PBEsol run on Co₂PdSi₆ (No. 164), lattice parameters set to Co₂NiSi₆ values finished: average distance from each atom to its closest neighbor = 2.244 Å, mean bond length between the Pd site and its 8 nearest neighbours = 2.399 Å
r²SCAN run on lonsdaleite elemental silicon, [0001] axis strained by +2.4%, remaining dimensions unchanged finished: average distance from each atom to its closest neighbor = 2.363 Å, shortest Si–neighbor distance in the first coordination shell = 2.363 Å, largest Si–ligand distance in the first coordination shell = 2.411 Å
PBEsol run on Al₂PCl (No. 166), lattice parameters set to In₂PCl values finished: average distance from each atom to its closest neighbor = 2.781 Å, mean bond length between the Al site and its 6 nearest neighbours = 2.909 Å
PBEsol run on LaAgO2 (R-3m), +2% uniaxial strain along [0001], other dimensions held finished: average distance from each atom to its closest neighbor = 2.138 Å, shortest La–neighbor distance in the first coordination shell = 2.431 Å, largest La–ligand distance in the first coordination shell = 2.431 Å
PBEsol run on CsICl₂ (caesium dichloroiodide) (No. 166), +4.5% [0001]/[1-100] shear strain finished: average distance from each atom to its closest neighbor = 2.805 Å, shortest Cl–neighbor distance in the first coordination shell = 2.540 Å, largest Cl–ligand distance in the first coordination shell = 2.540 Å
PBEsol run on NbVO₅ (No. 8), -3.6% equibiaxial strain in (001), other strain components zero finished: average distance from each atom to its closest neighbor = 1.745 Å, shortest Nb–neighbor distance in the first coordination shell = 1.766 Å, largest Nb–ligand distance in the first coordination shell = 2.214 Å
PBE run on Sr₂MgReO₆ (No. 225), +6.75% [001]/[110] shear strain finished: average distance from each atom to its closest neighbor = 2.098 Å, shortest Re–neighbor distance in the first coordination shell = 1.923 Å, largest Re–ligand distance in the first coordination shell = 1.924 Å
PBE run on Pt₂GeNi (No. 31), lattice parameters set to Pt₂GeSi values finished: average distance from each atom to its closest neighbor = 2.530 Å, mean bond length between the Ni site and its 6 nearest neighbours = 2.603 Å
rev-vdW-DF2 run on Sn₃Ge₂C (No. 156), -3.6% equibiaxial strain in (0001), other strain components zero finished: average distance from each atom to its closest neighbor = 2.355 Å, shortest Ge–neighbor distance in the first coordination shell = 1.909 Å, largest Ge–ligand distance in the first coordination shell = 2.778 Å
PBEsol run on BiTeCl, sheet, -0.8% uniaxial strain along a shortest lattice vector finished: average distance from each atom to its closest neighbor = 2.942 Å, thickness t measured between outermost atomic centres = 3.383 Å, shortest Te–neighbor distance in the first coordination shell = 3.006 Å, largest Te–ligand distance in the first coordination shell = 3.011 Å, lateral strain ε_lat (in-plane) = 0.208 %
LDA run on Ba₂ZrTiO₆ (No. 38), +3.38% [010]/[100] shear strain finished: average distance from each atom to its closest neighbor = 2.107 Å, shortest O–neighbor distance in the first coordination shell = 1.849 Å, largest O–ligand distance in the first coordination shell = 2.102 Å
r²SCAN run on MoP₂ (molybdenum diphosphide) (No. 36), +4.5% [100]/[010] shear strain finished: average distance from each atom to its closest neighbor = 2.252 Å, shortest Mo–neighbor distance in the first coordination shell = 2.449 Å, largest Mo–ligand distance in the first coordination shell = 2.523 Å
PBE run on ScAuF₄ (No. 166), lattice parameters set to ScAgF₄ values finished: average distance from each atom to its closest neighbor = 2.169 Å, mean bond length between the Au site and its 8 nearest neighbours = 2.628 Å
PBEsol run on ordered In₀.₅Ga₀.₅N (No. 8), [001] axis strained by +1%, remaining dimensions unchanged finished: average distance from each atom to its closest neighbor = 2.016 Å, shortest Ga–neighbor distance in the first coordination shell = 1.920 Å, largest Ga–ligand distance in the first coordination shell = 2.008 Å
PBEsol run on PdCuSn2 (P3m1), on the lattice of AuCuSn2 finished: average distance from each atom to its closest neighbor = 2.671 Å, mean bond length between the Pd site and its 8 nearest neighbours = 2.754 Å
PBEsol run on Na (elemental sodium) (No. 12) (remark: doubtful) finished: average distance from each atom to its closest neighbor = 3.703 Å, c-axis lattice parameter = 9.341 Å, closest interatomic contact involving sodium = 3.702 Å
PBEsol run on TaWN₂ (No. 187), -2.25% equibiaxial strain in (10-10), other strain components zero finished: average distance from each atom to its closest neighbor = 2.155 Å, shortest N–neighbor distance in the first coordination shell = 2.148 Å, largest N–ligand distance in the first coordination shell = 2.181 Å
r²SCAN run on HfP₂S₆ (No. 43), +1% equibiaxial strain in (001), other strain components zero finished: average distance from each atom to its closest neighbor = 2.078 Å, shortest S–neighbor distance in the first coordination shell = 2.013 Å, largest S–ligand distance in the first coordination shell = 2.033 Å
rVV10 run on PbGeSe₂Te, two-dimensional (2D) nanosheet finished: average distance from each atom to its closest neighbor = 2.799 Å, thickness t measured between outermost atomic centres = 7.688 Å, lattice parameter along the a axis = 3.982 Å, mean bond length between the Ge site and its 6 nearest neighbours = 2.821 Å
PBE+D3(BJ) run on WSeTe (No. 187), lattice parameters set to ReSeTe values finished: average distance from each atom to its closest neighbor = 2.628 Å, mean bond length between the W site and its 6 nearest neighbours = 2.628 Å
r²SCAN run on Bi₆SSe₄Te₄, two-dimensional (2D) nanosheet finished: average distance from each atom to its closest neighbor = 2.976 Å, thickness t measured between outermost atomic centres = 7.269 Å, lattice parameter along the a axis = 7.357 Å, b-axis length = 12.74 Å, mean bond length between the Bi site and its 6 nearest neighbours = 3.028 Å
PBE run on Nb3NiZn (I4mm), +1.6% uniaxial strain along [100], other dimensions held finished: average distance from each atom to its closest neighbor = 2.736 Å, shortest Ni–neighbor distance in the first coordination shell = 2.678 Å, largest Ni–ligand distance in the first coordination shell = 3.345 Å
PBEsol run on InGa₃Al₂N₆ (No. 146), +3% equibiaxial strain in (0001), other strain components zero finished: average distance from each atom to its closest neighbor = 1.967 Å, shortest Ga–neighbor distance in the first coordination shell = 1.981 Å, largest Ga–ligand distance in the first coordination shell = 2.041 Å
rev-vdW-DF2 run on MoCrTe₄ (No. 187), +1.5% [11-20]/[1-100] shear strain finished: average distance from each atom to its closest neighbor = 2.706 Å, shortest Cr–neighbor distance in the first coordination shell = 2.676 Å, largest Cr–ligand distance in the first coordination shell = 2.684 Å
PBEsol run on Li₂TaNbS₆ (No. 148), [0001] axis strained by -1.5%, remaining dimensions unchanged finished: average distance from each atom to its closest neighbor = 2.420 Å, shortest Li–neighbor distance in the first coordination shell = 2.460 Å, largest Li–ligand distance in the first coordination shell = 2.632 Å
r²SCAN run on Ca₆AuSiN₂ (No. 225), lattice parameters set to Ca₆SiGeN₂ values finished: average distance from each atom to its closest neighbor = 2.592 Å, mean bond length between the Au site and its 12 nearest neighbours = 3.385 Å
PBEsol run on CoNi₄Si₁₀ (No. 71), +2% equibiaxial strain in (010), other strain components zero finished: average distance from each atom to its closest neighbor = 2.335 Å, shortest Si–neighbor distance in the first coordination shell = 2.321 Å, largest Si–ligand distance in the first coordination shell = 2.715 Å
PBEsol run on TiSnGe₂O₈ (No. 65), lattice parameters set to HfSnGe₂O₈ values finished: average distance from each atom to its closest neighbor = 1.953 Å, mean bond length between the Ti site and its 6 nearest neighbours = 1.984 Å
PBEsol run on Sr₂ZrSnO₆ (No. 25), lattice parameters set to Ca₂ZrSnO₆ values finished: average distance from each atom to its closest neighbor = 2.147 Å, mean bond length between the Sr site and its 4 nearest neighbours = 2.724 Å
PBEsol run on AgNa4Cl5 (Immm), -4.5% biaxial strain in the (001) plane, other dimensions held finished: average distance from each atom to its closest neighbor = 2.656 Å, shortest Cl–neighbor distance in the first coordination shell = 2.656 Å, largest Cl–ligand distance in the first coordination shell = 2.727 Å
PBEsol run on AgLiMn₂O₄ (No. 25), lattice parameters set to NaLiMn₂O₄ values finished: average distance from each atom to its closest neighbor = 1.982 Å, mean bond length between the Ag site and its 6 nearest neighbours = 2.314 Å
PBEsol run on InGaO3 (Cm), -2.4% biaxial strain in the (010) plane, other dimensions held finished: average distance from each atom to its closest neighbor = 1.924 Å, shortest In–neighbor distance in the first coordination shell = 1.993 Å, largest In–ligand distance in the first coordination shell = 2.197 Å